[r²SCAN on HSE06 geometries] diamond-cubic Ge (space group Fd-3m), S on Ge's site next to a vacancy of Ge, at the measured lattice, charge +1, spin 1/2, about Cs symmetry, nucleus: Ge with 4 Ge at 2.45 to 2.46 Å, 4.16 Å from the atom with the most spin (remark: probably depends on the cell's size; sensitive to the k-mesh): Voronoi spin population of the atom = 0.034 electrons
[r²SCAN molecular dynamics] bare α-quartz SiO2(0001), closed by siloxane bridges, one impact of a neutral 25 eV H atom, incident along the normal, aimed at a point 0.1 Å from the highest Si atom, on a line that passes 1.57 Å from O at the top and 1.51 Å from O 0.1 Å below the top, slab at 0 K, depths below the host's highest atom, negative above it (remark: the pseudopotentials make the closest collision's repulsion too low; one trajectory, not a mean): change in potential energy ΔU at t = 5.8 fs = 1.81 eV, change in potential energy ΔU at t = 6.8 fs = 0.72 eV, change in potential energy ΔU at t = 7.7 fs = 0.67 eV, change in potential energy ΔU at t = 8.7 fs = 0.94 eV, change in potential energy ΔU at t = 50.2 fs = 1.20 eV
[optB88-vdW on rev-vdW-DF2 geometries] clean TiN(100) surface, ordered monolayer of the phosphonic acid C18H39O3P (R-PO(OH)2 → RPO3H* + ½ H2, R = octadecyl) (remark: not checked against measurements; a small difference, which magnifies errors): grafting energy per additional molecule between grafting densities of 3.20 and 3.74 nm⁻² (negative = favourable) = -5.5 eV, grafting energy per additional molecule between grafting densities of 3.74 and 4.48 nm⁻² (negative = favourable) = -6.0 eV
[DD-PBE0] an O vacancy holding one H in amorphous In-Si oxide (In:Si = 14:1), mean over sites (remark: a learned potential made the glass; not checked against measurements; leaves out levels buried in the valence band, so may be too shallow; some of its traps are shallow in r2SCAN, and may ionise in a larger cell): occupied defect Kohn–Sham eigenvalue relative to the CBM, charge -1 = -1.17 eV